Simulation summary

formula	symmetry	case	theory	remark	result
one Pd atom on a free-standing pristine MoS2 monolayer with the trigonal prismatic 1H structure	-	at the first-order saddle point of the penetration path	r²SCAN+rVV10	the top is a crossing of two electronic states	deformation energy of the sheet 7.19 eV
Ir→Al substitution (Ir in place of Al) at the Σ3 (111)[1-10] symmetric tilt GB in CsCl-structure IrAl	-	interface area per antisite atom A = 0.62 nm²	DFT-r2SCAN	not checked against measurements; the fracture surfaces are metastable	Rice-Wang change in the work of separation per antisite atom (negative if embrittling) (antisite atom at its most stable site on either fracture surface) 0.32 eV; change in the work of separation per area (antisite atom at its most stable site on either fracture surface) 0.08 J/m²; free-surface segregation energy from a substitutional site in bulk IrAl (negative if bound) (antisite atom at its most stable site on either fracture surface) -1.47 eV
bcc Mo Σ3 (111)[1-10] symmetric tilt GB with Ti at the boundary	-	solute coverage 1.45 atoms/nm²	RPBE	the same calculation in r2SCAN missed its lab check; the solute's site lies off the boundary plane	segregation energy from its most stable site in bulk Mo (negative if bound) (most stable site) 0.13 eV
amorphous SiO2 surface with an OH density of 4.1 nm⁻²	-	reaction [C2F3O2]* + HfCl4 → Cl* + [C2F3O2]HfCl3 at a full inhibitor layer of CF3COOH (bound by CF3COOH + OH* → C2O2F3* + H2O; 3.4 per nm²), less one molecule per cell,, cell footprint 1.45 nm², gas pressure set to 10 Pa	transition-state theory on optB88-vdW//r²SCAN+rVV10	not checked against measurements; one patch of a glass that a learned potential made; the slab has a lower form; with estimated vibrations	log10 of the net rate per site in s⁻¹, ignoring competing reactions (150 °C) -4.4; log10 of the net rate per site in s⁻¹, ignoring competing reactions (250 °C) -3.7; log10 of the net rate per site in s⁻¹, ignoring competing reactions (350 °C) -3.2
the reaction H2O* → OH* + H* on Al/Ni-terminated NiAl(110) precovered with 10.7 O per nm²	-	0.94 nm² cell	rev-vdW-DF2	this method missed its lab check on clean surfaces' barriers; the surface itself rearranges; the barrier may be too high, as the path starts above the reactants' lowest state	activation barrier from the adsorbed reactant 1.09 eV
first intermediate in the aqueous cleavage of the B-O bond of B(OH)2-OSi(OH)3 (a cluster model of borosilicate glass) by HF with H3O⁺	-	3 further explicit waters, etchant at 1 mol/L, its parts already together, associative path; at this point: adduct	B3LYP-D4/C-PCM	-	B-O distance (bond to the leaving group) 1.468 Å; B-F distance (new bond) 1.436 Å; angle between the new bond and the bond to the leaving group 109 degrees
non-crystalline InGaZnO4	-	O atom (neighbours Zn at 1.89 Å (which has 4 O), Zn at 2.03 Å (4 O), Zn at 2.04 Å (3 O), In at 2.45 Å (6 O); 2.59 Å from the defect) at an O vacancy (charge 0; the missing O was bonded to 1 In and 3 Zn; nearest metals Zn at 1.6 Å, Zn at 1.8 Å, In at 1.9 Å, Zn at 2.5 Å and Ga at 3.3 Å)	r²SCAN ΔSCF	not checked against measurements; a learned potential made the glass	core-level O 1s binding-energy shift (relative to its element's mean in the defect-free film) -0.46 eV
a regular Hf-O bond near the interface of amorphous HfO2 on monolayer MoS2	-	2.1 Å into the amorphous HfO2 from interface 1, total charge 0, reaction: Hf-O + H2 → Hf-H + H-O	HSE06+D3(BJ) + transition-state theory with a kT/h prefactor	one path at one site in one model; not checked against measurements	log10 of the zero-point-corrected forward rate per second (at 125 °C) 5.4; log10 of the zero-point-corrected forward rate per second (at 400 °C) 8.7
clean Ru(0001) compared with amorphous SiO2 with an OH density of 4.1 nm⁻²	-	initial uptake of (2,4-dimethylpentadienyl)(ethylcyclopentadienyl)ruthenium after the inhibitor butylphosphonic acid (100 Pa; a full layer wherever it stays), precursor pressure at the surface 10 Pa	transition-state theory on rev-vdW-DF2//r²SCAN+rVV10 (no better than guessing on published processes)	this method missed its lab check on sticking probabilities; first steps on ideal surfaces, not a film's selectivity; one patch of a glass that a learned potential made; the limits are for a further step that takes 1 s or no time; the slab has a lower form; this approach missed its lab check on selectivity; uptake on Ru(0001) may be too low; uptake on SiO2 is rough	lower limit of log10 of the uptake rate on Ru(0001) over that on SiO2 (250 °C) -54.1; upper limit of log10 of the uptake rate on Ru(0001) over that on SiO2 (250 °C) -53.0
the gas-phase dissociative electron attachment e⁻ + Ta(tBu)F4 → TaF4 + tBu⁻	-	-	PBE0-D3(BJ)//ωB97X-D3(BJ)	not checked against measurements	thermochemical threshold energy at 0 K 2.75 eV
Si substituting for Cu at the metastable form of the coincidence interface of Al-terminated θ-CuAl2(001) with Ta-terminated WC-type TaN(0001)	-	Γ = 1/1.08 atoms/nm², 3:15 interface supercell, twisted by 15°, TaN lattice strained 0.1% and -3.7%	DFT-r2SCAN	not checked against measurements; an idealized interface, with no sites tried inside the TaN; the clean interface may be only metastable; the fracture surfaces are metastable; a lower, rearranged form isn't counted; the host has moments that may be an artifact; the conductor would break within itself first	free-surface segregation energy from a substitutional site in bulk CuAl2 (negative if bound) (solute on the CuAl2 fracture surface) -1.02 eV
rutile GeO2	P4_2/mnm	Si_Ge-H_i associate, charge +1, atom: Ge with 6 O at 1.83 to 2.02 Å, 2.4 Å from the defect	DFT-r2SCAN	-	Bader charge of Ge (ground state) 2.57 e; change in the Bader charge of Ge (from the perfect crystal) -0.01 e
clean RuAl(110) slab	-	O atom (bonded to Mo) of intact adsorbed MoO2Cl2, areal coverage of 1.00 per square nanometer	r²SCAN on r²SCAN+rVV10 geometries	partly dissociated, with a bond stretched by over 18%; at best metastable, as a reacted form is lower	Bader charge of O (ground state) -0.78 e; Bader charge of O (with the core hole, counting its charge) -0.58 e; adsorbate's gain of Bader electrons with the core hole (which overstates the charge transfer) 0.92
reaction Ru(cymene)(chd)(g) + 32 H2O(g) → Ru(s) + 16 CO2(g) + 43 H2(g)	-	chd: 1,3-cyclohexadiene, cymene: p-cymene	rev-vdW-DF2	this method missed its lab check, putting depositions too far uphill	electronic reaction energy 15.85 eV; reaction free energy with each gas at 1 bar (200 °C) -5.23 eV; reaction free energy with each gas at 1 bar (300 °C) -8.02 eV; reaction free energy with each gas at 1 bar (400 °C) -10.94 eV
PtAl	P2_13	suspended 1.18 nm diameter [111]-oriented nanowire, 64 atoms per unit cell, composition Al32Pt32	DFT-r2SCAN	this method missed its lab check on elements' work functions	work function 4.68 eV
monoclinic P21/c phase of Hf0.5Zr0.5O2 with 6.25% substitutional W on the cation sublattice, compensated by vacancies on 3.12% of the same sublattice	-	fully relaxed, single Zr15Hf14W2O64 SQS	DFT-HSE06	not checked against measurements	theoretical band gap (counting any defect levels) 4.0 eV
hydrogen-free silicon oxycarbide glass with 9 atomic percent carbon (simulated as Si42C10O64)	-	one CO molecule, within a ring of 6 Si, 1 C and 5 O at a single cell's bottleneck, centred 1.78 Å from the nearest atom of the undeformed glass, tightest contact 2.30 Å from C to O	rev-vdW-DF2 on r²SCAN+rVV10 geometries	not checked against measurements; the glass is a bond-switching model; for the intact gas, which may also react with the glass	barrier to permeation (highest point of the easiest path through the glass, relative to the free gas) 2.60 eV; barrier to diffusion (highest point of the easiest path through the glass, relative to the lowest site) 2.94 eV
free-standing HfO2 slab (parent phase: tetragonal P42/nmc, orientation: (112), cation layers: 8)	-	1 adsorbed NH3 per face per 36 Å² surface unit cell, indices based on a 3.6 × 3.6 × 5.2 Å unit cell	r²SCAN on r²SCAN+rVV10 geometries	not checked against measurements; it may have no barrier to the lower form; only metastable	surface energy (mean of both faces, relative to the crystal and free NH3 at 0 K) 1.0 J/m²; energy relative to the bulk monoclinic (P21/c) phase and free NH3 at 0 K 434.8 meV per cation; energy change from the bare film (per NH3 taken up, negative if favorable) -1.864 eV
aqueous conversion of [Cd(C2H8N2)(H2O)4]²⁺ (octahedral, singlet, ligand bound by 2 amine N) to [Cd(C2H8N2)(H2O)3]²⁺ (trigonal bipyramidal, singlet, ligand bound by 2 amine N)	-	balanced by liquid water; ligand, in any protonation state: ethylenediamine	ωB97M-V/SMD//B3LYP-D4 with no outer waters	not checked against measurements	standard Gibbs energy change at 25 °C 7.1 kJ/mol
bare TiC(100)	-	reaction HfCl4 → HfCl3* + Cl* at a full inhibitor layer of butanethiol (bound by BuSH → C4H9S* + H*; 2.5 per nm²), 1.21 nm² cell	r²SCAN+rVV10	an unconfirmed saddle	Bader charge of the reacting Ti atom at the transition state 1.73 e; Bader charge of the reacting C atom at the transition state -1.76 e; Bader charge of the reacting Hf atom at the transition state 2.24 e; Bader charge of the reacting Cl atom at the transition state -0.74 e
amorphous indium gallium zinc oxide with an atomic ratio of In:Ga:Zn = 4:2:3	-	Zn atom (with a share of the trapped electrons; neighbours O at 1.98, 2.04 and 2.06 Å; nearest metal In at 2.61 Å; 3.67 Å from the defect) at an O vacancy holding one H (charge -1; as H on metal; the missing O was bonded to 3 In and 1 Zn; nearest metals In at 2.2 Å, In at 2.2 Å, Zn at 2.3 Å, In at 2.3 Å and Ga at 3.2 Å)	DFT-r2SCAN	not checked against measurements; a learned potential made the glass; it may ionize in a larger cell; metals trap two of the electrons, and in HSE06 such forms are almost never as stable as charge +1; without the cell's charged background, about 0.2 eV higher per unit of positive charge; with the core hole its sign may differ	initial-state Zn 1s binding-energy shift (relative to its element's mean in the defect-free film) 0.50 eV; initial-state Zn 1s binding-energy shift (relative to the same atom without the defect) 0.21 eV
dissociative (e,2e) ionization of gas-phase Pt(CO)2(PF3) to CO⁺ and neutral Pt(CO)(PF3)	-	-	r²SCAN-D4//ωB97X-D3(BJ)	not checked against measurements	thermochemical threshold energy at 0 K 15.23 eV
HfI4 on bare CoSi2(111) terminated by a Si-Co-Si trilayer	-	coverage 0.91 × 10¹⁴ cm⁻², molecular state	rev-vdW-DF2	not checked against measurements; at best metastable, as a reacted form is lower in r2SCAN+rVV10	adsorption energy (negative if bound) -2.03 eV
F on O's site in amorphous Ga-Zn oxide (Ga:Zn = 1:1)	-	at an O site originally bonded to Ga at 1.83 Å, Ga at 1.84 Å, Zn at 1.98 Å	DFT-r2SCAN	a learned potential made the glass; not checked against measurements; one site in one model	transition level below conduction band (+1/-1) -0.36 eV
180° polarization domain wall on (10-10) in wurtzite-structure Al0.833Mg0.111Ta0.056N	-	zigzag inversion domain wall IDB*, one random distribution of the alloying elements, 216 sites in the model	HSE06 on r²SCAN+rVV10 geometries	not checked against measurements	wall energy 218 mJ/m²; mean barrier for the wall to move one step, held flat 367 mJ/m²
TiO2:Al,Ta (rutile, 1 Al_Ti + 1 Ta_Ti in 8 f.u.)	-	epitaxial (110) film at a biaxial strain of -2%, most stable of the arrangements tested, Cm phase	DFT (LDA)	not checked against measurements; for one orientation of the dopants	strain energy relative to the stress-free cell 47.7 meV per formula unit; mean in-plane stress (positive if tensile) -13.0 GPa
gas-phase reaction SCl → S + Cl	-	-	PBE0-D3(BJ)	-	S-Cl distance to the leaving ligand in the reactant 1.970 Å; total Wiberg-Mayer bond order to the leaving ligand 1.23; relaxed force constant of the bond that breaks 351 N/m; Bader charge on the leaving ligand in the reactant -0.22 e; electronic dissociation energy to unrelaxed fragments 298 kJ/mol
amorphous Si3N4 surface with 4.3 NH2 nm⁻² and 4.3 NH nm⁻²	-	reaction [CHO2]* + Ru(EtCp)2 → EtCp* + [CHO2]Ru(EtCp) (Ru(EtCp)2 = bis(ethylcyclopentadienyl)ruthenium) at a full inhibitor layer of HCOOH (bound by HCOOH + NH2* → CHO2* + NH3; 4.3 per nm²), less one molecule per cell,, cell footprint 1.16 nm², gas pressure set to 10 Pa	transition-state theory on ωB97M-V//r²SCAN+rVV10	not checked against measurements; a higher saddle may lie on the way; crowded by its periodic images; from a constrained structure, not a true saddle; its edge-sharing tetrahedra may be unusually reactive; one patch of a glass that a learned potential made; the slab has a lower form; with estimated vibrations	log10 of the net rate per site in s⁻¹, ignoring competing reactions (150 °C) -40.9; log10 of the net rate per site in s⁻¹, ignoring competing reactions (250 °C) -33.4; log10 of the net rate per site in s⁻¹, ignoring competing reactions (350 °C) -28.2
LuPdSn	P-62m	at the r2SCAN equilibrium geometry	r²SCAN with spin–orbit coupling + Boltzmann transport with a constant mean free path	not checked against measurements	transverse orbital magnetoresistance Δρ/ρ (averaged over three axes, with field times mean free path at 100 T nm) 0.95 %; transverse orbital magnetoresistance Δρ/ρ (averaged over three axes, with field times mean free path at 1000 T nm) 32 %; longitudinal orbital magnetoresistance Δρ/ρ (averaged over three axes, with field times mean free path at 100 T nm) 0.41 %; longitudinal orbital magnetoresistance Δρ/ρ (averaged over three axes, with field times mean free path at 1000 T nm) 13 %
the gas-phase ligand exchange IrCl(CO)3 + Zn(C2H5)2 → Ir(C2H5)(CO)3 + Zn(C2H5)Cl	-	-	PBE0-D3(BJ)//ωB97X-D3(BJ)	not checked against measurements	activation enthalpy at 298 K (from separated reactants, singlet path) -17.9 kJ/mol
TiN (100), bare	-	reaction [C4H9S]* + MoF6 → F* + [C4H9S]MoF5* at a full inhibitor layer of butanethiol (bound by BuSH → C4H9S* + ½ H2; 5.6 per nm²), supercell area of 1.78 nm²	rev-vdW-DF2//r²SCAN+rVV10	not checked against measurements; from a constrained structure, not a true saddle; the reference layer relaxed to a lower form; the top may be a constrained point on the way into the layer	transition-state energy (relative to the separated reactants) 1.23 eV
isolated neutral N–Hf diatomic system	-	head-on approach along the lowest potential curve found, at the stated c.m. energy	scalar-relativistic LDA	not checked against measurements; lacks spin-orbit coupling, which matters here	distance of closest approach (at 1 eV) 1.293 Å; distance of closest approach (at 3 eV) 1.260 Å; distance of closest approach (at 10 eV) 1.174 Å; distance of closest approach (at 30 eV) 1.036 Å; distance of closest approach (at 100 eV) 0.842 Å